3R-InSe, Ge_Se, substitutional site 3a, coordination number 3 with In ligands, mean bond length at the site 2.65 Å | r2SCAN+rVV10 (remark: this charge state isn't settled) | distance from the Ge atom to its nearest neighbour, In (charge 0) 2.57 Å | displacement of the Ge atom from the lattice site (charge 0) 0.11 Å